Calculated properties

AlCl overlayer on Mo(110), supercell area of 1.12 nm²
functional: RPBE//rev-vdW-DF2
remark: not checked against measurements; lies above a mixture of thinner and denser layers in rev-vdW-DF2
average E_ads at 3.6 adsorbates/nm², negative for exothermic adsorption: -2.42 eV

gaseous Si(NHtBu)4
functional: PBE0-D3(BJ)
Si-N bond distance, center to ligand: 1.717 Å
q(Si) of the central atom, IAO: 1.48 e
QTAIM charge on the central Si: 3.17 e

bare W(110), C atom (in C5MoO5; bonded to O and Mo, and to 3 W of the surface; one of 2 alike) of reacted Mo(CO)6 (split into C5MoO5 (on W) and CO (on W)), coverage 0.88 per nm²
functional: RPBE ΔSCF on r²SCAN+rVV10 geometries
remark: its lab check passed, but had no case like this; other products may be lower
C 1s core-level binding energy relative to E_F (calibrated against one experimental peak): 284.44 eV

O vacancy near the interface of SiO2 on relaxed Si0.25Ge0.75(001), 0.1 Å into the Si0.25Ge0.75 from interface 1, total charge 0, reaction: Si-Si + H2 → Si-H + H-Si
functional: HSE06 + transition-state theory with a kT/h prefactor
remark: one path at one site in one model; not checked against measurements
log10 k_r (s⁻¹, ZPE-corrected, T = 125 °C): -7.7
log10 k_r (s⁻¹, ZPE-corrected, T = 400 °C): 1.0

Nb-doped β-Ga2O3 (C2/m, 8.33% of Ga sites substituted, 3.2×10²¹ cm⁻³), ordered array of neutral impurities, 6 nearest-neighbor O, pure host's r2SCAN lattice, local symmetry C_s, spin-orbit coupling neglected
functional: LAK on r²SCAN geometries
remark: not checked against measurements; dopant states pin the Fermi level, so the carrier count is an estimate
calculated mean energy of the majority-spin Nb d level in the gap (above the valence band edge): 3.46 eV
calculated bottom of the majority-spin Nb d level in the gap (above the valence band edge): 3.32 eV
calculated top of the majority-spin Nb d level in the gap (above the valence band edge): 3.56 eV
filling of the majority-spin Nb d level in the gap: 100 %
share on Nb of the majority-spin Nb d level in the gap: 82 %

SiCl3N(CH3)2 adsorbed on Si-terminated TaSi2(10-12)
functional: detailed balance with unit sticking on rev-vdW-DF2
remark: this method missed its lab check on binding energies
log10 of the desorption rate constant in s⁻¹ at 200 °C: 10.7
log10 of the desorption rate constant in s⁻¹ at 300 °C: 11.8
log10 of the desorption rate constant in s⁻¹ at 400 °C: 12.6

polar orthorhombic (Pca21) HfO2 with Ce on 6.25% of the cation sites, (001) film at +3% biaxial strain, one quasi-random Hf30Ce2O64 cell
functional: r²SCAN
remark: not checked against measurements
ε_r^S (static, mean): 28.5
static dielectric constant normal to the film at fixed strain: 29.7
average high-frequency dielectric constant ε_∞: 4.82
low-frequency dielectric constant along [100], the long axis, at constant strain: 21.3
constant-strain static dielectric constant, b-axis component: 34.4
static dielectric constant along the polar c axis at fixed strain: 29.7

bare TiN(100), (1-ethyl-1,4-cyclohexadiene)(ethylbenzene)ruthenium adsorbed on a full inhibitor layer of pyridine (bound by pyridine → C5H4N* + ½ H2; 4.5 per nm²), less one molecule per cell,, 1.78 nm² cell
functional: r²SCAN+rVV10
remark: its electronic state is in doubt
min. d(H···H) between adsorbate and inhibitor: 2.05 Å
h(Ru) of the precursor above the uppermost heavy atom of the unperturbed layer: 3.2 Å
Bader charge of the adsorbate: 0.01 e

α-cristobalite SiO2(101) surface with 4.9 single silanol groups per nm², surface O atom (bonded to H and Si, and to Hf of the adsorbate; level with the adsorbate-free surface's top heavy atom) beside the adsorbed product of the step O-Hf(NEtMe)3* + O3 → O-Hf(NEtMe)2(NMeCHMe-OOOH)* (earlier: Hf(NEtMe)4 binds at O-H and loses NEtMe as HNEtMe), adsorbate coverage of 0.61 per nm²
functional: HSE06 ΔSCF on r²SCAN+rVV10 geometries
remark: its lab check passed, but had no case like this; the product may have lower forms
oxygen 1s ionisation energy referred to the adsorbate-free surface's vacuum level after calibration against a single measured line: 538.90 eV
oxygen 1s core-electron binding energy shift (ΔCEBE) from the same level in the substrate: 0.94 eV

ligand-exchange pathway from SiF4 + Al(C2H5)3 to SiF3CH2CH3 + Al(C2H5)2F in the gas phase
functional: ωB97X-D3(BJ)
new Si–C bond length in the first product: 1.83 Å
Si–C Mayer bond order in the first product (new bond): 1.13
q_Si (Hirshfeld, product 1): 0.58 e
Al-F bond length in the second product (bond formed by the reaction): 1.67 Å
Mayer bond order of the new Al-F bond in the second product: 1.06
q_Hirshfeld(Al) in product 2: 0.63 e

β-Si3N4(0001) functionalized with NH2 at 6.0/nm² and NH at 6.0/nm², band of the symmetric N-H stretch of weakly hydrogen-bonded NH2 bonded to Si (one mode per cell) at the reacting site before the step N-H* + SiH2I2 → N-SiH2I* + HI, 1.5 nm² surface cell
functional: r²SCAN+rVV10
remark: such values missed their lab check in r2SCAN+rVV10
harmonic frequency: 3499 cm^-1
harmonic freq. (deuterated, H → D): 2529 cm^-1

surface reaction Al(N(CH3)2)Cl2(ads) → Al(N(CH3)2)Cl(ads) + Cl(ads) on aluminum-terminated Al3Ti(110)
functional: rev-vdW-DF2
d_TS(Al-Cl), breaking bond: 3.31 Å
magnitude of the imaginary frequency at the transition state in the rigid-slab approximation: 57 cm^-1
Bader charge on the adsorbate in the transition state (net): -1.39 e
zero-point energy correction to the forward activation energy: -0.01 eV

CH3C(C)(CH2)NH2 adsorbed on Mo/N-terminated β-Mo2N(001)
functional: RPBE//rev-vdW-DF2
remark: the same calculation in rev-vdW-DF2 missed its lab check
ΔE_form with CH4, NH3 and H2 gases as the energy reference: 4.12 eV

Co (cobalt) (Fm-3m), freestanding 0.69 nm thick membrane with (100) surface orientation, made, 4-layer slab
functional: GGA-PBEsol
remark: this method missed its lab check on elements' work functions
electron work function: 4.72 eV

(110) face of silicon in which every outermost atom carries one hydrogen atom, reaction Si-H* + BuSH → Si-SBu* + H2 (BuSH = butanethiol), surface cell area 1.25 nm²
functional: r²SCAN+rVV10
H-H separation at the saddle point (bond formed in the reaction): 1.07 Å
d_TS(S–Si) of the bond formed in the reaction: 2.53 Å
Si–H separation at the saddle point for the bond that breaks: 1.72 Å
S–H separation at the saddle point for the bond that breaks: 1.57 Å
lower bound on the imaginary frequency along the reaction coordinate at the transition state: 1150 cm^-1
zero-point energy difference between the transition state and the separated reactants: -0.07 eV

tetragonal ZrO2 (P42/nmc) with Si on 12.5% of cation sites in a layer-by-layer filling of adjacent cation planes normal to the polar phase's b axis, Zr28Si4O64 periodic cell, no epitaxial constraint, relaxed lattice
functional: HSE06
remark: not checked against measurements
average high-frequency dielectric constant ε_∞: 4.59